Calculated properties

With LDA, we obtain for Al2NP [Pmc21] a harmonic average of the effective mass of holes over crystal directions of 0.439 m_0.

With r2SCAN+rVV10, we obtain for As4 Ca1 Mg5 [P-3m1, trigonal] a harmonic average of the effective mass of holes over crystal directions of 0.264 m_0.

With r2SCAN, we obtain for Ba1 Cl1 O6 Rb1 Sr1 [R3m, rhombohedral] (remark: doubtful) a harmonic average of the effective mass of holes over crystal directions of 2.803 m_0.

Calculations on Cd5 Pb1 Te6 [R3, rhombohedral] with optPBE-vdW yield a harmonic average of the effective mass of holes over crystal directions of 0.735 m_0.